When an O atom (bonded to 1 In and 2 Ga at 1.87 to 2.23 Å) in amorphous In-Ga oxide (In:Ga = 1:2) (defect-free, quenched sample 7) is calculated with LAK on r2SCAN geometries (remark: such values missed their lab check; a learned potential made the glass), the nuclear quadrupole coupling constant C_Q of ¹⁷O is 5.13 MHz.
We ran r2SCAN meta-GGA on an O atom (bonded to 3 Ga; 3.94 Å from the defect) at interstitial H (charge -1; as H on metal; nearest metals Ga at 1.6 Å, Ga at 2.9 Å, In at 3.4 Å, In at 3.4 Å and Ga at 3.5 Å) in amorphous indium gallium oxide with an atomic In:Ga ratio of 1:5 (remark: such values missed their lab check; a learned potential made the glass; usually not the lowest form at this charge) and found that its nuclear quadrupole coupling constant C_Q of ¹⁷O is 5.53 MHz and its quadrupolar asymmetry is 0.15.
When an O atom (bonded to 2 Ga and 1 Zn; 3.67 Å from the defect) at interstitial H (charge -1; as H on metal; nearest metals Ga at 1.5 Å, Ga at 2.6 Å, Ga at 2.8 Å, Ga at 3.1 Å and Zn at 3.1 Å) in amorphous gallium zinc oxide with an atomic Ga:Zn ratio of 2:1 is calculated with LAK on r2SCAN geometries (remark: such values missed their lab check; a learned potential made the glass; usually not the lowest form at this charge; includes a lasting rearrangement of the glass), the nuclear quadrupole coupling constant C_Q of ¹⁷O is 5.26 MHz.
When an O atom (bonded to 1 In and 2 Ga; 2.65 Å from the defect) at an O vacancy holding one H (charge -1; as H on metal; the missing O was bonded to 2 In and 2 Ga; nearest metals Ga at 1.6 Å, Ga at 1.7 Å, In at 2.5 Å, In at 2.9 Å and In at 3.5 Å) in amorphous In-Ga-Zn oxide (In:Ga:Zn = 3:2:1) is calculated with r2SCAN meta-GGA (remark: such values missed their lab check; a learned potential made the glass; metals trap two of the electrons, and in HSE06 such forms are almost never as stable as charge +1; includes a lasting rearrangement of the glass), the nuclear quadrupole coupling constant C_Q of ¹⁷O is 5.56 MHz and the quadrupolar asymmetry is 0.11.